Computed values

AgIn2SbTe2 (space group I-4m2) by r2SCAN+SOC => volume 34.5 A^3/atom